Relaxed structures from a DFT study of interstitial Pt at the 30° Shockley partial in Si (Fd-3m)

They can include metastable forms and reference structures, such as a clean host or a free molecule. Learned potentials proposed many of the starting structures, and made any amorphous part.

The defect in the dipole's cell (PtSi576), relaxed in r2SCAN:
577
Lattice="20.5541 -18.8822 0.9265 19.5229 18.8822 -0.7957 0 0 15.3992" pbc="T T T"
Si 11.996 9.029 -0.319
Si 27.567 9.825 -0.263
Si 16.501 5.886 -0.15
Si 25.383 6.671 -0.172
Si 25.363 9.02 -0.182
Si 14.237 9.807 -0.202
Si 14.266 12.174 -0.177
Si 16.55 3.531 -0.085
Si 23.225 3.531 -0.07
Si 23.172 5.883 -0.123
Si 18.726 6.667 -0.122
Si 18.708 9.023 -0.137
Si 20.932 9.807 -0.133
Si 20.941 12.163 -0.104
Si 23.16 12.949 -0.13
Si 16.506 12.954 -0.113
Si 23.196 15.306 -0.065
Si 21.017 2.74 -0.046
Si 16.563 15.315 -0.039
Si 18.805 16.108 -0.017
Si 12.378 -0.411 0.14
Si 18.91 -0.398 0.082
Si 14.55 0.389 0.067
Si 21.114 0.387 0.062
Si 25.735 -2.74 0.232
Si 12.421 -2.778 0.265
Si 28.096 -6.653 0.401
Si 10.288 -6.034 0.436
Si 10.284 -3.726 0.436
Si 30.198 -3.485 0.36
Si 30.345 -5.846 0.509
Si 8.048 -6.726 0.557
Si 5.879 -2.772 0.672
Si 32.841 -2.742 0.834
Si 5.954 -0.391 0.849
Si 3.79 0.41 0.941
Si 39.552 -0.406 1.07
Si 37.36 0.398 1.122
Si 33.105 -0.397 1.236
Si 4.066 2.765 1.162
Si 6.334 3.531 1.242
Pt 30.959 -1.367 1.309
Si 6.378 5.895 1.318
Si 33.138 3.613 1.424
Si 33.142 5.951 1.477
Si 8.627 6.649 1.517
Si 30.926 2.899 1.646
Si 28.701 6.717 1.613
Si 28.688 9.055 1.633
Si 10.878 9.841 1.578
Si 9.186 -0.624 1.717
Si 10.95 2.694 1.68
Si 13.137 5.879 1.68
Si 26.506 5.896 1.742
Si 15.36 9.027 1.738
Si 13.174 3.516 1.761
Si 26.547 3.542 1.795
Si 19.843 5.88 1.812
Si 15.369 6.666 1.759
Si 22.06 6.664 1.802
Si 22.039 9.017 1.789
Si 17.592 9.808 1.785
Si 24.254 9.8 1.752
Si 24.255 12.148 1.776
Si 17.611 12.168 1.815
Si 19.84 12.954 1.831
Si 28.739 -0.338 1.949
Si 24.471 0.392 1.943
Si 17.679 2.743 1.863
Si 24.347 2.746 1.855
Si 19.896 3.526 1.868
Si 19.892 15.311 1.902
Si 22.116 16.107 1.884
Si 15.594 -0.4 2.041
Si 22.267 -0.4 1.979
Si 11.246 0.368 2.036
Si 17.799 0.39 2.004
Si 17.966 -16.113 2.095
Si 20.192 -15.319 2.078
Si 20.241 -12.961 2.15
Si 20.172 -3.535 2.112
Si 15.723 -2.754 2.127
Si 22.387 -2.753 2.117
Si 15.828 -12.151 2.204
Si 22.471 -12.178 2.167
Si 15.824 -9.804 2.229
Si 22.486 -9.819 2.196
Si 18.039 -9.023 2.192
Si 24.718 -9.041 2.243
Si 18.015 -6.671 2.179
Si 24.706 -6.679 2.22
Si 13.57 -5.905 2.242
Si 20.231 -5.889 2.169
Si 13.525 -3.553 2.191
Si 26.853 -3.521 2.208
Si 11.387 -9.064 2.349
Si 26.938 -5.886 2.296
Si 9.17 -2.884 2.328
Si 29.081 -2.772 2.327
Si 29.202 -9.85 2.4
Si 11.375 -6.727 2.371
Si 30.811 0.718 2.407
Si 31.463 -6.658 2.477
Si 6.943 -5.956 2.501
Si 6.962 -3.617 2.546
Si 33.72 -5.926 2.681
Si 7.258 0.366 2.697
Si 33.809 -3.572 2.783
Si 36.049 -2.772 2.842
Si 2.72 -0.406 2.859
Si 0.531 0.399 2.912
Si 36.287 -0.409 3.051
Si 34.129 0.431 3.168
Si 7.478 2.707 3.15
Si 34.209 2.799 3.321
Si 32.031 6.717 3.423
Si 9.748 3.433 3.536
Si 29.798 3.72 3.55
Si 9.754 5.825 3.476
Si 29.789 6.029 3.549
Si 11.995 9.028 3.534
Si 11.989 6.648 3.578
Si 27.582 9.81 3.586
Si 14.317 2.736 3.728
Si 27.657 2.766 3.72
Si 16.496 5.882 3.7
Si 23.182 5.883 3.724
Si 18.721 6.665 3.728
Si 25.393 6.675 3.673
Si 18.708 9.022 3.712
Si 25.369 9.024 3.666
Si 14.238 9.801 3.658
Si 20.932 9.807 3.716
Si 14.266 12.165 3.688
Si 20.948 12.165 3.744
Si 16.504 12.951 3.746
Si 23.17 12.951 3.717
Si 21.025 2.742 3.802
Si 16.543 3.525 3.767
Si 23.232 3.529 3.778
Si 16.576 15.311 3.833
Si 23.218 15.309 3.78
Si 18.808 16.106 3.85
Si 18.952 -0.396 3.919
Si 25.504 -0.398 3.926
Si 14.437 0.386 3.948
Si 21.155 0.389 3.9
Si 27.676 0.396 3.885
Si 21.277 -16.115 3.996
Si 16.895 -15.301 4.048
Si 23.519 -15.321 4.021
Si 19.051 -2.75 4.026
Si 12.225 -0.429 4.046
Si 23.576 -12.962 4.095
Si 16.924 -12.948 4.112
Si 19.142 -12.167 4.085
Si 19.146 -9.812 4.114
Si 21.369 -9.032 4.118
Si 21.348 -6.677 4.102
Si 16.901 -5.891 4.105
Si 23.573 -5.9 4.13
Si 16.845 -3.539 4.052
Si 23.509 -3.544 4.068
Si 12.414 -2.774 4.122
Si 25.724 -2.745 4.109
Si 25.818 -12.189 4.16
Si 12.509 -9.834 4.244
Si 25.842 -9.822 4.182
Si 14.713 -9.027 4.164
Si 14.692 -6.679 4.155
Si 28.081 -9.042 4.298
Si 28.087 -6.663 4.25
Si 10.245 -5.915 4.292
Si 10.225 -3.554 4.299
Si 30.331 -3.487 4.295
Si 8.046 -6.726 4.407
Si 30.33 -5.864 4.366
Si 5.92 -2.792 4.514
Si 32.617 -2.738 4.647
Si 6.134 -0.43 4.636
Si 3.928 0.392 4.744
Si 30.903 0.636 4.801
Si 32.96 -0.403 5.026
Si 39.502 -0.407 4.96
Si 37.313 0.4 5.024
Si 4.085 2.756 5.001
Si 6.348 3.519 5.076
Si 6.386 5.888 5.159
Si 33.135 3.631 5.266
Si 33.14 5.963 5.331
Si 30.931 2.895 5.401
Si 8.631 6.646 5.363
Si 10.878 9.834 5.434
Si 10.923 2.68 5.544
Si 13.128 5.867 5.534
Si 28.696 6.724 5.511
Si 28.687 9.06 5.507
Si 13.158 3.5 5.615
Si 26.54 3.548 5.64
Si 26.499 5.9 5.597
Si 15.364 6.654 5.612
Si 22.062 6.664 5.647
Si 15.361 9.015 5.59
Si 22.039 9.016 5.636
Si 17.593 9.802 5.635
Si 24.254 9.797 5.6
Si 24.252 12.145 5.63
Si 28.965 -0.369 5.729
Si 17.683 2.744 5.708
Si 24.341 2.748 5.713
Si 19.898 3.527 5.715
Si 19.845 5.881 5.658
Si 17.617 12.161 5.663
Si 19.846 12.95 5.679
Si 22.133 16.107 5.728
Si 15.629 -0.401 5.845
Si 17.824 0.392 5.823
Si 24.426 0.395 5.843
Si 19.908 15.308 5.751
Si 20.187 -15.316 5.936
Si 22.234 -0.402 5.86
Si 17.96 -16.113 5.957
Si 20.238 -12.959 6.004
Si 22.467 -12.173 6.02
Si 22.486 -9.814 6.047
Si 18.038 -9.023 6.044
Si 18.012 -6.672 6.033
Si 20.228 -5.891 6.021
Si 13.53 -3.556 6.04
Si 20.166 -3.537 5.965
Si 15.726 -2.754 5.968
Si 22.379 -2.754 5.972
Si 11.089 0.348 5.986
Si 15.829 -12.149 6.051
Si 15.823 -9.802 6.081
Si 24.72 -9.035 6.095
Si 24.711 -6.672 6.071
Si 13.575 -5.908 6.085
Si 26.945 -5.882 6.146
Si 26.909 -3.515 6.059
Si 29.149 -2.704 6.139
Si 11.388 -9.067 6.174
Si 11.378 -6.731 6.172
Si 29.202 -9.854 6.25
Si 31.451 -6.669 6.327
Si 9.145 -2.874 6.305
Si 6.938 -5.959 6.355
Si 6.946 -3.622 6.424
Si 33.694 -5.9 6.52
Si 33.727 -3.528 6.594
Si 7.095 0.395 6.649
Si 35.996 -2.766 6.676
Si 2.785 -0.405 6.657
Si 0.593 0.399 6.722
Si 36.155 -0.401 6.928
Si 9.143 -0.622 6.96
Si 33.943 0.417 7.035
Si 7.45 2.724 7.02
Si 34.16 2.781 7.167
Si 9.747 5.83 7.331
Si 32.027 6.724 7.277
Si 9.734 3.442 7.392
Si 29.844 3.56 7.399
Si 29.827 5.917 7.397
Si 11.986 6.646 7.43
Si 11.996 9.024 7.384
Si 27.567 9.826 7.437
Si 16.503 5.882 7.55
Si 25.382 6.672 7.526
Si 25.362 9.021 7.517
Si 14.235 9.808 7.498
Si 14.261 12.177 7.52
Si 14.331 2.735 7.574
Si 27.655 2.768 7.561
Si 16.551 3.528 7.615
Si 23.223 3.533 7.629
Si 23.171 5.885 7.576
Si 18.727 6.665 7.577
Si 18.711 9.021 7.562
Si 20.934 9.805 7.566
Si 20.945 12.161 7.595
Si 23.163 12.948 7.569
Si 16.504 12.952 7.585
Si 23.204 15.304 7.635
Si 25.619 -0.396 7.738
Si 27.829 0.419 7.653
Si 21.015 2.741 7.654
Si 16.559 15.312 7.659
Si 18.804 16.106 7.683
Si 21.293 -16.115 7.839
Si 12.379 -0.411 7.839
Si 18.906 -0.398 7.782
Si 14.55 0.389 7.766
Si 21.108 0.388 7.763
Si 16.863 -15.317 7.9
Si 23.533 -15.323 7.861
Si 23.583 -12.964 7.939
Si 19.131 -12.174 7.937
Si 16.832 -3.537 7.903
Si 23.523 -3.537 7.91
Si 19.037 -2.751 7.876
Si 25.749 -2.747 7.946
Si 16.909 -12.959 7.964
Si 25.825 -12.194 8.005
Si 19.144 -9.817 7.964
Si 25.845 -9.825 8.029
Si 14.706 -9.031 8.016
Si 21.368 -9.033 7.968
Si 14.68 -6.682 8.009
Si 21.351 -6.676 7.952
Si 16.89 -5.891 7.956
Si 23.577 -5.895 7.979
Si 12.421 -2.778 7.965
Si 12.492 -9.814 8.097
Si 28.084 -9.042 8.147
Si 28.087 -6.661 8.102
Si 10.288 -6.034 8.135
Si 10.284 -3.726 8.135
Si 30.328 -3.448 8.144
Si 30.324 -5.84 8.207
Si 8.048 -6.725 8.256
Si 5.885 -2.773 8.371
Si 32.6 -2.718 8.525
Si 5.959 -0.392 8.547
Si 3.798 0.41 8.637
Si 39.555 -0.408 8.764
Si 37.362 0.396 8.815
Si 4.069 2.765 8.861
Si 6.336 3.531 8.942
Si 32.818 -0.375 8.976
Si 6.379 5.895 9.018
Si 33.115 3.608 9.133
Si 33.133 5.948 9.18
Si 8.628 6.648 9.217
Si 28.697 6.724 9.317
Si 28.686 9.061 9.335
Si 10.877 9.838 9.279
Si 9.188 -0.624 9.416
Si 10.95 2.694 9.38
Si 30.907 2.874 9.361
Si 13.138 5.877 9.38
Si 26.502 5.899 9.44
Si 15.362 9.024 9.433
Si 13.174 3.514 9.461
Si 26.544 3.546 9.49
Si 19.843 5.881 9.512
Si 15.37 6.663 9.457
Si 22.059 6.665 9.502
Si 22.039 9.017 9.489
Si 17.593 9.807 9.483
Si 24.254 9.801 9.451
Si 24.256 12.149 9.476
Si 17.613 12.166 9.51
Si 19.842 12.952 9.528
Si 24.464 0.393 9.641
Si 17.678 2.742 9.563
Si 24.345 2.747 9.553
Si 19.895 3.527 9.568
Si 19.897 15.309 9.596
Si 22.121 16.106 9.58
Si 15.592 -0.4 9.741
Si 22.261 -0.4 9.677
Si 28.823 -0.377 9.653
Si 11.247 0.368 9.736
Si 17.795 0.39 9.704
Si 17.966 -16.116 9.795
Si 20.192 -15.319 9.777
Si 20.24 -12.962 9.85
Si 20.164 -3.537 9.807
Si 15.721 -2.753 9.827
Si 22.377 -2.754 9.808
Si 15.821 -12.157 9.904
Si 22.47 -12.179 9.866
Si 15.82 -9.808 9.929
Si 22.485 -9.82 9.895
Si 18.036 -9.026 9.891
Si 24.718 -9.041 9.942
Si 18.012 -6.674 9.878
Si 24.705 -6.679 9.92
Si 13.569 -5.904 9.942
Si 20.229 -5.891 9.868
Si 13.524 -3.552 9.892
Si 26.892 -3.528 9.911
Si 26.936 -5.891 9.998
Si 9.172 -2.884 10.028
Si 29.118 -2.706 9.993
Si 30.888 0.612 9.968
Si 29.201 -9.852 10.101
Si 11.385 -9.06 10.05
Si 11.374 -6.724 10.072
Si 31.451 -6.662 10.165
Si 6.944 -5.955 10.201
Si 6.964 -3.617 10.248
Si 33.701 -5.908 10.362
Si 33.743 -3.542 10.435
Si 7.259 0.366 10.398
Si 36.015 -2.775 10.519
Si 2.729 -0.407 10.553
Si 0.543 0.4 10.601
Si 36.293 -0.419 10.733
Si 34.125 0.382 10.82
Si 7.479 2.706 10.85
Si 34.2 2.764 11.007
Si 32.026 6.72 11.123
Si 9.749 3.433 11.236
Si 9.754 5.825 11.177
Si 29.787 6.025 11.248
Si 11.996 9.027 11.231
Si 29.79 3.716 11.251
Si 11.99 6.647 11.277
Si 14.237 9.804 11.345
Si 27.581 9.813 11.288
Si 14.318 2.736 11.428
Si 27.649 2.77 11.415
Si 16.496 5.882 11.4
Si 23.181 5.884 11.424
Si 18.722 6.665 11.428
Si 25.39 6.679 11.371
Si 18.708 9.023 11.411
Si 25.367 9.027 11.365
Si 20.932 9.808 11.416
Si 14.264 12.169 11.366
Si 20.947 12.165 11.443
Si 16.504 12.951 11.437
Si 23.17 12.951 11.417
Si 27.686 0.403 11.548
Si 21.023 2.742 11.501
Si 16.543 3.525 11.467
Si 23.23 3.531 11.475
Si 16.567 15.31 11.509
Si 23.218 15.309 11.48
Si 18.803 16.105 11.533
Si 18.948 -0.397 11.618
Si 25.512 -0.396 11.61
Si 14.437 0.386 11.649
Si 21.149 0.389 11.597
Si 21.282 -16.115 11.692
Si 16.885 -15.314 11.743
Si 23.523 -15.321 11.719
Si 19.049 -2.75 11.724
Si 12.224 -0.428 11.747
Si 16.917 -12.958 11.81
Si 23.578 -12.962 11.794
Si 19.137 -12.173 11.784
Si 19.143 -9.816 11.813
Si 21.367 -9.035 11.817
Si 21.346 -6.679 11.801
Si 16.9 -5.892 11.804
Si 23.57 -5.9 11.829
Si 16.843 -3.54 11.751
Si 23.497 -3.545 11.752
Si 12.414 -2.774 11.823
Si 25.707 -2.747 11.78
Si 25.819 -12.187 11.859
Si 12.507 -9.831 11.944
Si 25.843 -9.82 11.881
Si 14.712 -9.028 11.864
Si 14.691 -6.679 11.855
Si 28.089 -6.662 11.949
Si 28.084 -9.041 11.998
Si 10.244 -5.913 11.994
Si 30.329 -5.844 12.049
Si 10.225 -3.553 12.001
Si 30.328 -3.456 11.978
Si 8.046 -6.723 12.109
Si 5.92 -2.791 12.213
Si 6.134 -0.429 12.336
Si 32.615 -2.733 12.351
Si 3.927 0.392 12.444
Si 30.929 0.603 12.43
Si 39.52 -0.409 12.642
Si 32.988 -0.406 12.715
Si 37.337 0.398 12.698
Si 4.085 2.756 12.701
Si 6.348 3.52 12.776
Si 33.132 3.618 12.95
Si 6.386 5.888 12.859
Si 33.138 5.954 13.022
Si 30.933 2.859 13.079
Si 8.632 6.647 13.062
Si 10.877 9.838 13.128
Si 10.922 2.681 13.245
Si 13.128 5.868 13.234
Si 28.697 6.723 13.211
Si 28.688 9.059 13.207
Si 13.158 3.501 13.316
Si 26.535 3.556 13.335
Si 26.497 5.906 13.294
Si 15.363 6.659 13.309
Si 22.061 6.664 13.348
Si 15.359 9.021 13.285
Si 22.038 9.017 13.337
Si 17.592 9.805 13.333
Si 24.253 9.798 13.301
Si 24.251 12.146 13.331
Si 28.97 -0.363 13.4
Si 17.683 2.744 13.409
Si 24.339 2.749 13.409
Si 19.899 3.527 13.415
Si 19.845 5.882 13.359
Si 17.614 12.164 13.36
Si 19.844 12.952 13.376
Si 19.899 15.31 13.443
Si 22.127 16.108 13.424
Si 15.629 -0.401 13.546
Si 17.824 0.392 13.524
Si 24.425 0.395 13.527
Si 17.966 -16.114 13.649
Si 20.19 -15.316 13.631
Si 22.233 -0.402 13.552
Si 20.238 -12.959 13.701
Si 15.826 -12.154 13.749
Si 22.467 -12.174 13.719
Si 22.485 -9.816 13.746
Si 18.037 -9.025 13.743
Si 18.011 -6.673 13.732
Si 20.227 -5.892 13.72
Si 13.532 -3.556 13.74
Si 20.166 -3.538 13.662
Si 26.856 -3.522 13.727
Si 15.728 -2.754 13.669
Si 22.379 -2.754 13.665
Si 11.088 0.349 13.687
Si 15.822 -9.806 13.779
Si 24.718 -9.037 13.793
Si 24.709 -6.676 13.769
Si 13.575 -5.908 13.785
Si 26.941 -5.885 13.843
Si 29.07 -2.71 13.785
Si 29.202 -9.852 13.95
Si 11.388 -9.066 13.874
Si 11.378 -6.73 13.872
Si 31.455 -6.661 14.013
Si 9.143 -2.873 14.006
Si 6.936 -5.958 14.056
Si 6.944 -3.621 14.126
Si 33.706 -5.92 14.208
Si 33.76 -3.56 14.251
Si 36.016 -2.768 14.363
Si 2.781 -0.404 14.357
Si 0.588 0.399 14.421
Si 7.092 0.395 14.351
Si 36.209 -0.404 14.6
Si 9.141 -0.621 14.661
Si 34.028 0.438 14.672
Si 7.449 2.725 14.72
Si 34.18 2.796 14.848
Si 9.747 5.831 15.03
Si 32.031 6.717 14.972
Si 9.733 3.442 15.092
Si 29.846 3.543 15.08
Si 29.832 5.905 15.09
Si 11.985 6.649 15.129
Si 27.812 0.439 15.321
Si 14.331 2.736 15.274
Si 27.649 2.78 15.253
Si 25.611 -0.39 15.423
Si 21.292 -16.115 15.538
Si 16.877 -15.308 15.592
Si 23.531 -15.323 15.561
Si 23.583 -12.964 15.638
Si 19.136 -12.169 15.635
Si 16.837 -3.538 15.603
Si 23.516 -3.536 15.609
Si 19.043 -2.751 15.577
Si 16.916 -12.952 15.661
Si 25.825 -12.193 15.704
Si 19.147 -9.813 15.663
Si 25.845 -9.823 15.728
Si 14.707 -9.032 15.714
Si 21.37 -9.031 15.668
Si 14.681 -6.683 15.708
Si 21.352 -6.675 15.651
Si 16.891 -5.891 15.656
Si 23.578 -5.894 15.678
Si 12.493 -9.818 15.795
Si 28.084 -9.037 15.846
